Computed values

cubic Hg2ScDy (Fm-3m)
functional: r²SCAN
mass per unit volume: 10.85 g/cm^3
energy above the convex hull of competing phases: 8 meV/atom
electronic density of states at the Fermi level N(EF): 0.81 per eV per atom

tetragonal AlZnAg6Ru6Ge2Si2 (P4mm)
functional: PBEsol
mass per unit volume: 10.01 g/cm^3
energy above the convex hull of competing phases: 50 meV/atom
electronic density of states at the Fermi level N(EF): 0.47 per eV per atom

monoclinic SnCaNaCl5 (Cm)
functional: r²SCAN+rVV10
mass per unit volume: 2.63 g/cm^3
energy above the convex hull of competing phases: 79 meV/atom
cohesive energy: 3.64 eV atom⁻¹

Sc3P2S (P-3m1)
functional: r²SCAN
mass per unit volume: 3.43 g/cm^3
energy above the convex hull of competing phases: 10 meV/atom
cohesive energy: 5.52 eV atom⁻¹
electronic density of states at the Fermi level N(EF): 0.24 per eV per atom

monoclinic GaHg2Te3I (Cm)
functional: r²SCAN+rVV10
mass per unit volume: 6.63 g/cm^3
energy above the convex hull of competing phases: 37 meV/atom
cohesive energy: 2.21 eV atom⁻¹

orthorhombic SmSbOSe2 (Pnma)
functional: HSE06+D3
mass per unit volume: 6.72 g/cm^3
energy above the convex hull of competing phases: 11 meV/atom

trigonal Ba2Na3N (P-3m1)
functional: r²SCAN
mass per unit volume: 2.66 g/cm^3
energy above the convex hull of competing phases: 5 meV/atom
cohesive energy: 2.31 eV atom⁻¹
electronic density of states at the Fermi level N(EF): 0.50 per eV per atom

Ac2O3 (Cmcm)
functional: r²SCAN
mass per unit volume: 9.04 g/cm^3
energy above the convex hull of competing phases: 14 meV/atom
cohesive energy: 6.69 eV atom⁻¹
measured: Ac2O3 (P-3m1): density = 9.19 g/cm³ (printed as specific gravity)

TaMo (P4/nmm)
functional: r²SCAN
mass per unit volume: 13.77 g/cm^3
energy above the convex hull of competing phases: 59 meV/atom
cohesive energy: 6.93 eV atom⁻¹
electronic density of states at the Fermi level N(EF): 0.57 per eV per atom

monoclinic MnNiCd2O4 (P2/c)
functional: r²SCAN+U
mass per unit volume: 7.26 g/cm^3
energy above the convex hull of competing phases: 52 meV/atom

tetragonal TaTiO4 (I-4m2)
functional: PBEsol
mass per unit volume: 6.66 g/cm^3
energy above the convex hull of competing phases: 38 meV/atom
electronic density of states at the Fermi level N(EF): 0.70 per eV per atom

tetragonal Pb3SrO (P4/nmm)
functional: r²SCAN
mass per unit volume: 9.20 g/cm^3
energy above the convex hull of competing phases: 94 meV/atom
cohesive energy: 3.71 eV atom⁻¹
electronic density of states at the Fermi level N(EF): 0.33 per eV per atom

SrMn4Be10As10 (C2/m)
functional: r²SCAN
mass per unit volume: 4.66 g/cm^3
energy above the convex hull of competing phases: 41 meV/atom
cohesive energy: 3.59 eV atom⁻¹

tetragonal SnInAu2Li4 (P4/mmm)
functional: r²SCAN
mass per unit volume: 8.30 g/cm^3
energy above the convex hull of competing phases: 99 meV/atom
cohesive energy: 2.79 eV atom⁻¹
electronic density of states at the Fermi level N(EF): 0.28 per eV per atom

orthorhombic Hg2MgS3 (Imm2)
functional: r²SCAN+rVV10
mass per unit volume: 5.90 g/cm^3
energy above the convex hull of competing phases: 54 meV/atom
cohesive energy: 2.76 eV atom⁻¹

tetragonal CuW3Ti (P4/nmm)
functional: r²SCAN
mass per unit volume: 14.58 g/cm^3
energy above the convex hull of competing phases: 2 meV/atom
cohesive energy: 6.59 eV atom⁻¹
electronic density of states at the Fermi level N(EF): 0.40 per eV per atom

pseudobrookite iron(III) titanate
functional: r²SCAN+U
mass per unit volume: 4.34 g/cm^3
energy above the convex hull of competing phases: 28 meV/atom
measured: density = 4.39 g/cm³ (pseudobrookite)

tetragonal W2LaTlO8 (I-4)
functional: r²SCAN+rVV10
mass per unit volume: 7.66 g/cm^3
cohesive energy: 6.41 eV atom⁻¹

orthorhombic MoV5GeSi (Pmm2)
functional: r²SCAN
mass per unit volume: 7.03 g/cm^3
energy above the convex hull of competing phases: 6 meV/atom
cohesive energy: 5.14 eV atom⁻¹
electronic density of states at the Fermi level N(EF): 1.12 per eV per atom

rhombohedral Ag3K2S2I (R-3m)
functional: r²SCAN
mass per unit volume: 3.86 g/cm^3
energy above the convex hull of competing phases: 40 meV/atom
cohesive energy: 2.95 eV atom⁻¹

Ba3Sc2IrO9 (P-3m1)
functional: r²SCAN
mass per unit volume: 6.41 g/cm^3
energy above the convex hull of competing phases: 39 meV/atom
cohesive energy: 5.95 eV atom⁻¹

orthorhombic IrCoRe3 (Cmcm)
functional: r²SCAN
mass per unit volume: 19.57 g/cm^3
energy above the convex hull of competing phases: 86 meV/atom
cohesive energy: 7.00 eV atom⁻¹
electronic density of states at the Fermi level N(EF): 0.47 per eV per atom

orthorhombic lead aluminate (Ama2)
functional: r²SCAN
mass per unit volume: 5.42 g/cm^3
cohesive energy: 5.77 eV atom⁻¹
measured: PbAl2O4 (P21): density = 5640 kg/m³, or 5.64 g/cm³

cubic Bi3Rh (Im-3)
functional: r²SCAN
mass per unit volume: 10.62 g/cm^3
energy above the convex hull of competing phases: -11 meV/atom
cohesive energy: 3.25 eV atom⁻¹
electronic density of states at the Fermi level N(EF): 0.068 per eV per atom
measured: Bi3Rh (β): density = 10.7 g/cm³ (metastable phase, pycnometric)